rubidium lead fluoride Rb$_{2}$PbF$_{4}$ (Pbam); r2SCAN meta-GGA; E_above_hull: 20 meV atom⁻¹; cohesive energy E$_{c}$: 3.86 eV/atom; calculated density: 5.02 g/cm³; energy of formation including the spin-orbit interaction: -2.686 eV/atom
yttrium platinum telluride Y$_{3}$PtTe (P2$_{1}$/m); r2SCAN+rVV10; hyperbolic bandwidth: 0.00 eV; average interband ε₂ between 800 and 2500 nm: 28
intermetallic Fe$_{2}$Pd$_{3}$Pt$_{3}$ (Pmmm); r2SCAN meta-GGA; EFG V$_{zz}$ (Fe): 1.57 ×10²¹ V/m²; (V$_{xx}$ − V$_{yy}$)/V$_{zz}$ at the Fe site: 0.66
MgTiIrIn (P4mm); r2SCAN meta-GGA; C$_{11}$: 226 GPa; C$_{12}$: 49.5 GPa; C$_{13}$: 68.4 GPa; C$_{33}$: 102 GPa; C$_{44}$: 60.7 GPa; C$_{66}$: 75.5 GPa
intermetallic ScTi$_{2}$Co$_{3}$ (P4/mmm); r2SCAN meta-GGA; NN Ti–Co separation: 2.54 Å; NN Sc–Co separation: 2.76 Å
silver indium neptunium sulfide AgInNpS$_{4}$ (Imma); r2SCAN shifted to the HSE06 gap; refractive index along the a axis at 589 nm: 2.70; refractive index at 589 nm for light polarized along b: 2.88; c-axis refractive index at 589 nm: 2.76
ordered InTe$_{0.75}$Se$_{0.25}$ (P2/c); r2SCAN+rVV10; C$_{46}$: 4.3 GPa
sodium rhodium hydride Na$_{3}$RhH$_{6}$ (Pnma); r2SCAN meta-GGA; m*$_{h}$,b: 34 mₑ